V$_{4}$Mo$_{3}$Mn intermetallic (P4/mmm, no. 123) by r²SCAN → shear modulus G 77.7 GPa, modulus of elasticity in tension 203 GPa, Poisson's coefficient ν 0.31, density ρ 8.05 g/cm3, bulk modulus (K) 178 GPa, A$_{U}$ 0.66
Cr3Am(BO3)4 (C2) by HSE → computed E$_{g}$^dir 3.34 eV
Ge$_{3}$Si$_{2}$O(PO$_{4}$)$_{6}$ (P$\bar{3}$1c, no. 163) by r2SCAN shifted to the HSE06 gap → long-wavelength refractive index 1.57, clamped-ion dielectric permittivity ε(∞) 2.47, refractive index n (λ = 589 nm) 1.58, long-wavelength refractive-index anisotropy 0.003, Δn at 589 nm 0.003, Abbe value 81
WC-type tantalum arsenide by r²SCAN → average QTAIM charge of Ta 1.20 e, average QTAIM charge of As -1.20 e
KMgAsI6 (P312) by r2SCAN+rVV10 → formation enthalpy -0.83 eV per atom
mercury gallium chloride (HgGaCl$_{4}$) (P$\bar{1}$, no. 2) by r2SCAN+rVV10 → mean Bader atomic volume of mercury 25.9 Å³, mean Bader atomic volume of gallium 10.7 Å³, mean Bader atomic volume of chlorine 30.5 Å³
YAgGa5 (P4/mmm) by r²SCAN → bulk modulus B$_{0}$ 72 GPa
platinum rhodium sulfide (Pt$_{2}$RhS$_{4}$) (Imma, no. 74) by r²SCAN → computed E$_{g}$ 0.00 eV